DFT results

compound & symmetry & case & theory & result & experimental value \\
\hline
alpha-gallium oxide & R-3c & sheared by +2.25% between the [11-20] and [1-100] axes & HSE & calculated minimum direct band gap 4.759 eV; median optical transition energy 11.90 eV & unstrained Ga2O3 (α (corundum), R-3c): smallest direct gap = 5.3 eV \\
B7Bi3As2Sb2 & R3m & - & r²SCAN & calculated minimum direct band gap 0.302 eV & - \\
Ba3SiS4O & R3m & at 2 GPa & DD-PBE0 & calculated minimum direct band gap 4.454 eV & - \\
CO2 & Pbcn & - & HSE06+D3 & calculated minimum direct band gap 8.349 eV; hole effective mass m_h* harmonically averaged over directions 3.467 mₑ & - \\